DFT results

Calculations on W(C₂H₄)(ads) → W(ads) + C₂H₄(ads) on W(110) with RPBE//rev-vdW-DF2 (remark: this method puts whole depositions too far uphill) yield a reaction energy at infinite separation of the adsorbed species of -0.16 eV.
With r2SCAN-D4/SMD//B3LYP-D4, we obtain for Ge-H oxidation of GeH₃-H by CH3COOOH(aq) (single-step oxidation in 1 M etchant, 3 extra water molecules treated explicitly) (remark: this method missed its lab check) a ΔG(separated reactants → reactant complex) at 25 °C of 21.5 kJ/mol, a ΔG‡ relative to separated reactants (Ge-O and H-O forming, Ge-H and O-O breaking, 25 °C) of 71.7 kJ/mol and a Gibbs free energy change from the separated reactants to the product complex at 25 °C of -334.1 kJ/mol.
With CCSD(T)//ωB97X-D3(BJ), we obtain for the gas-phase ion-pair formation e⁻ + C3H8 → nPr⁺ (rearranged) + H⁻ + e⁻ (parent molecule: propane) (remark: not checked against measurements) a thermochemical onset at 0 K of 10.85 eV.
Calculations on yttrium at the zirconium position in ZrO₂ (space group P4₂/nmc) with r2SCAN with HSE06 band edges (remark: a further charge may be stable; this method missed its lab check) yield a stable dopant charge state q (the only one) of -1 e.
With PBEsol ΔSCF on r2SCAN+rVV10 geometries, we obtain for an N atom (in C4H12NSi; bonded to 2 C and Si, and to Hf of the surface) of reacted SiMe2(NMe2)2 (split into C4H12NSi (on Hf and O) and C2H6N (on Hf)) on clean m-HfO₂(-111) (θ = 0.76 nm⁻²) (remark: not checked against measurements; other products may be lower) a N 1s BE shift referenced to N attached to 2 C and one Si in BDMADMS vapor of 0.93 eV.
With PBEsol, we obtain for Pd₂In₃ (space group P-3m1) (remark: not checked against measurements) a SF, summed over both spins of 21.0 Å⁻², a Fermi velocity averaged over the Fermi surface of 9.59 ×10⁵ m/s and an electronic density of states at the Fermi energy, N(EF) of 0.283 states/(eV atom).
With r²SCAN, we obtain for an O atom (bonded to 1 Ga and 3 Zn; 3.36 Å from the defect) at an O vacancy (charge 0; the missing O was bonded to 1 In, 1 Ga and 1 Zn; nearest metals Zn at 1.7 Å, In at 1.7 Å, Ga at 2.8 Å, In at 3.1 Å and Ga at 3.3 Å) in a-InGaZnO₄ at a low density of 5.24 g/cm³ (remark: such values missed their lab check; a learned potential made the glass) a ¹⁷O quadrupole coupling C_Q (eQV_zz/h) of 1.00 MHz and an electric field gradient asymmetry parameter of 0.85.
Calculations on [Ru(C₆H₅N₃)(OH)(H₂O)₄]2+ in water (octahedral, doublet, ligand bound by 1 ring N, protonated at ring N; ligand, in any protonation state: benzotriazole) with ωB97M-V/SMD//B3LYP-D4 with no outer waters yield a partial charge on Ru from IAO population analysis of 1.31 e, an intrinsic atomic orbital charge on the benzotriazole ligand of 0.30 e, an average IAO charge per water ligand of 0.21 e, a sum of IAO atomic charges over the OH ligand of -0.44 e, an IAO charge on the most positive H of 0.451 e and a spin population ρs(Ru) of 0.84.
With rev-vdW-DF2//r2SCAN+rVV10, we obtain for the reaction Mo(MeCp)(CO)2(NO) → O* + C8H7MoNO2* (Mo(MeCp)(CO)2(NO) = dicarbonyl(methylcyclopentadienyl)(nitrosyl)molybdenum) at a full inhibitor layer of acetylacetone (enol) (bound by Hacac → C5H7O2* + ½ H2; 3.4 per nm²) on bare TiN(100) (1.78 nm² cell) (remark: not checked against measurements; its electronic state is in doubt) a reaction barrier from the adsorbed state of 2.14 eV.
With PBE0-D3(BJ)/SMD//B3LYP-D4, we obtain for the process H₂O + Si(OH)(GeH₃)(SiH₃)₂ → Si(OH)₂(SiH₃)₂ + GeH₄ in the aqueous phase (solutes in molecular (undissociated) form, 1 M in pure water, implicit solvation only) (remark: checked against only a few measurements) a Gibbs free energy change for the reaction at 25 °C of -65.1 kJ/mol.
Calculations on Y- and Ta-codoped o-HfO₂ (Pca2₁), Y at 12.5% and Ta at 12.5% of the cation sublattice (cell and ions relaxed to zero stress, single Hf₂₄Y₄Ta₄O₆₄ SQS cell, single-domain state, 1 along the long axis, 3 along P measured from the fluorite phase) with LDA (remark: not checked against measurements) yield a piezoelectric strain coefficient d33 of -3.0 pm/V, a piezoelectric strain coefficient d31 of -1.8 pm/V, a piezoelectric strain coefficient d32 of -1.7 pm/V, a piezoelectric strain coefficient d15 of -1.7 pm/V, a piezoelectric strain coefficient d24 of 8.4 pm/V and a d33,f with in-plane substrate clamping, along c of -4.22 pm/V.
With ωB97M-V/SMD//B3LYP-D4 with no outer waters, we obtain for aqueous [AuCl2(OH)(H2O)] (square planar, singlet) a highest occupied molecular orbital (HOMO) energy of -10.584 eV, an E(LUMO) (may correspond to a diffuse state) of -1.861 eV, a solvation free energy (continuum model) of -84.1 kJ/mol and a dipole moment of 7.71 D.
With transition-state theory on rev-vdW-DF2//r2SCAN+rVV10, we obtain for tetrakis(dimethylamido)hafnium adsorbed on a full inhibitor layer of bis(dimethylamino)dimethylsilane (bound by SiMe2(NMe2)2 → SiC6H17N2* + ½ H2; 2.0 per nm²) on clean (110) surface of molybdenum (cell footprint 1.54 nm², gas pressure set to 10 Pa) (remark: not checked against measurements; with estimated vibrations) a log10 of the equilibrium site occupancy (fraction of sites) by the intact molecule at 250 °C, neglecting reactions of -10.7.
With r2SCAN+rVV10, we obtain for one HF molecule in SiO₂ (amorphous, low density) (transition-state structure in the ring of 9 Si and 9 O forming one cell's limiting constriction, whose centre lies 2.56 Å from the nearest atom of the undistorted network, shortest contact 2.08 Å from guest H to host O) (remark: the glass is a bond-switching model; a lower path may be missing) a net charge of the molecule from Bader analysis of -0.03 e, a bond distance within the molecule of 0.937 Å, a maximum displacement magnitude among the glass matrix atoms of 0.14 Å and a host strain energy of 0.10 eV.
Calculations on Re single atom on freestanding graphene with a V6 hole (one C6 ring removed) edged by 6 substitutional O atoms with rev-vdW-DF2 on r2SCAN+rVV10 geometries (remark: not checked against measurements) yield a barrier to cross the sheet from its landing position of 0.52 eV.
Calculations on gaseous SiOCl(OH) (name: chloro(hydroxo)oxosilicon) with binary-encounter-Bethe (BEB) theory on Hartree-Fock orbitals with an ωB97M-V threshold (remark: not checked against measurements) yield a 12 eV total electron ionisation (EI) cross-section of 0.134 Å², a 15 eV total electron ionisation (EI) cross-section of 0.720 Å², a 20 eV total electron ionisation (EI) cross-section of 2.43 Å², a 30 eV total electron ionisation (EI) cross-section of 5.17 Å², a 50 eV total electron ionisation (EI) cross-section of 7.68 Å² and a 70 eV total electron ionisation (EI) cross-section of 8.42 Å².
With ωB97M-V//ωB97X-D3(BJ), we obtain for the gas-phase dissociation GeCl2(C2H4)⁺ → GeCl(C2H4) + Cl⁺ (remark: not checked against measurements) a dissociation energy at 0 K of 7.74 eV.
Calculations on a nitrogen interstitial defect in beta-Ga₂O₃ (space group C2/m) with HSE06 (remark: a lower state may be missing; the host's gap may be too narrow; this method missed its lab check) yield an E(+3/+1) - E_VBM of 1.73 eV, an E_CBM - E(+3/+1) of 2.49 eV, an E(+1/0) - E_VBM of 2.16 eV and an E_CBM - E(+1/0) of 2.06 eV.
Calculations on the phosphorus-carbon pair (P_Si–Cᵢ) in 4H-SiC (4H polytype, charge 0, Cs symmetry, atom: the defect's P, with 4 C as neighbours) with r²SCAN yield a highest single-atom vibrational wavenumber with all other atoms frozen of 638 cm⁻¹, a single-atom vibrational frequency along the axis of intermediate stiffness with all other atoms frozen of 504 cm⁻¹ and a single-atom vibrational frequency in the softest direction with all other atoms frozen of 498 cm⁻¹.
With HSE06, we obtain for a regular Si-Si bond near the interface of SiO2 on Si(001) under 1.5% biaxial tension (Si side of interface 1, 1.6 Å in, 1×O + 3×Si bonding) (remark: one site in one model) a total spin moment in charge state 0 of 0.00 μ_B and a minimum silicon–silicon separation across the vacancy in the 0 charge state of 2.35 Å.
With r2SCAN+rVV10, we obtain for polar orthorhombic (Pca21) Hf0.5Zr0.5O2 with Ca on 6.25% of the cation sites and compensating vacancies on 3.12% of the O sites ((001) film at 0% biaxial strain, one quasi-random Hf15Zr15Ca2O62 cell) (remark: not checked against measurements) an average low-frequency dielectric constant at constant strain of 22.8, a low-frequency dielectric constant along the growth direction at constant strain of 25.1, a mean optical dielectric constant of 4.76, a low-frequency dielectric constant along [100], the long axis, at constant strain of 19.9, a low-frequency dielectric constant along [010], clamped cell of 23.2 and a clamped static relative permittivity along the polar axis c of 25.1.
Calculations on the reactant complex of the gas-phase oxygen transfer Rh(acac) + N2O → RhO(acac) + N2 (triplet; acac: acetylacetonate) with r2SCAN-D4//ωB97X-D3(BJ) (remark: not checked against measurements; a ground state's spin is unsure) yield a relative enthalpy at 298 K (vs. separated reactants) of -102.8 kJ/mol.
Calculations on the aqueous cleavage of the Si-O bond of Si(OH)2F-OSi(OH)3 (a cluster model of SiO2) by water (3 further explicit waters, in pure water, associative path) with r2SCAN-D4/SMD//B3LYP-D4 (remark: this method missed its lab check; the change with temperature is unreliable) yield a lg(k/s⁻¹) per bond from Eyring theory in pure H2O at 80 °C of 4.6 and a lg(k/s⁻¹) per bond from Eyring theory in pure H2O at 160 °C of 4.3.
Calculations on gaseous AlCpH (name: (cyclopentadienyl)hydridoaluminium) with ωB97M-V//ωB97X-D3(BJ) (remark: not checked against measurements) yield an ionization energy without geometry relaxation of 6.37 eV, an ionization energy (adiabatic) of 5.24 eV, a vertical electron affinity EA_v of 0.29 eV, an AEA (anion rearranges) of 1.20 eV and a VDE of the rearranged anion of 2.11 eV.